Q: What does r2SCAN ΔSCF on r2SCAN+rVV10 geometries give for a surface Ir atom (bonded to 9 Ir, and to C of the adsorbate; 0.1 Å above the adsorbate-free surface's top heavy atom) beside intact adsorbed pyridine on bare Ir(111) slab (coverage 0.98 per nm²) (remark: its lab check passed, but had no case like this)?
A: The BE(Ir 4f7/2) relative to the Fermi edge with single-line experimental calibration is 60.41 eV, the ΔBE(Ir 4f7/2) vs. the substrate peak is -0.40 eV, the Ir 4f7/2 CLS in the initial-state approximation, relative to the substrate peak is -0.49 eV and the final-state term of ΔE_B(Ir 4f7/2) relative to the substrate peak is 0.09 eV.